orthorhombic Ba8Hf8O25 (Pmmm) was studied in r²SCAN, where its shear modulus μ equals 106 GPa and its E equals 262 GPa.

monoclinic Cr2WV2As4 (C2/m) was studied in GGA-PBEsol, where its average volume per atom equals 15 A^3/atom.